DFT results

Compound, Space group, System, Method, Theoretical bandgap [eV], measured
HfZrSn2S8, I-4m2, -, HSE12, 2.2, -
B1 Fe2 Rh6, "Fm-3m, cubic", "(111) face, film 4.5 angstroms in thickness", HSE06 hybrid DFT, 0.0, -
Nb3 Se4, "P63/m, hexagonal", "(0001) face, film 3.4 angstroms in thickness", r2SCAN meta-GGA, 0.0, "bulk Nb3 Se4 (Nb3Te4 type, P63/m): band gap 0 eV (a metal, no gap)"
Al5 O36 Sc3 Y16, "P1, triclinic", -, HSE06 hybrid DFT, 5.6, -
Ge1 Si5 V2 W1, "C2, monoclinic", -, HSE06 hybrid DFT, 0.0, -
Ag1 Br3, "R-3m, rhombohedral", -, DFT-LDA, 0.0, -
Sr3Al3SiGeNbO14, P3, -, DD-PBE0, 6.8, -
PtFe, Pmma, -, HISS, 0.0, "PtFe (P4/mmm): band gap 0 eV (metallic, no gap)"
YCuP, I41md, "(110) surface, 4.1 Å film", DFT-LDA, 0.0, -
MgRh3In2, P-3m1, "(10-10) surface, 15.5 Å film", HSE06 hybrid DFT, 0.0, -
Pt1 Se8 Sn2 Ta1, "Pm, monoclinic", -, HISS+SOC, 0.0, -
Ge1 Sc1, "Pnma, orthorhombic", "(001) face, film 5.4 angstroms in thickness", MVS, 0.0, -